Simulation summary

Within r2SCAN+rVV10, Ge2H12B2N2 (P21/c) is found to have a mean distance from the Ge site to its 2 nearest neighbours of 1.532 Å.